First-principles data

Crystal  Case  Method  Remark  Energy (enthalpy) relative to AcBbA BcCaB stacking [meV per unit cell]  Interlayer distance between facing atomic planes [Å]
bilayer of α-In2Se3 (fourfold side down) on α-In2Se3 (fourfold side up) in AcBbA AbBcA stacking  under a normal load of 1 GPa, stacking sequence read from the bottom, uppercase = anion  rev-vdW-DF2  not checked against measurements; a layer's own planes slip at some shifts, so it may keep its form only by symmetry; sensitive to the choice of valence shells  161.77  3.614